Within PBEsol on HSE06 geometries, niobium on the gallium site (Nb(Ga)) in α-GaN (charge 0, spin 1, about C3v symmetry, nucleus: Ga with 4 N at 1.94 to 1.97 Å, 3.09 Å from the atom with the most spin, mean of 3 alike) is found to have a CQ(⁶⁹Ga) of -6.52 MHz and an integrated spin magnetization in the atom's Voronoi volume of 0.018 electrons.

Within PBEsol on HSE06 geometries, aluminum on the gallium site complexed with zinc on the gallium site (Al(Ga)–Zn(Ga)) in β-Ga₂O₃ (charge +1, spin 1, on the Ga site with 4 O at a mean 1.84 Å and the Ga site with 6 O at a mean 2.00 Å, about C1 symmetry, nucleus: Ga with 4 O at 1.81 to 1.91 Å, 4.82 Å from the atom with the most spin) is found to have a CQ(⁶⁹Ga) of 25.1 MHz and an integrated spin magnetization in the atom's Voronoi volume of -0.003 electrons.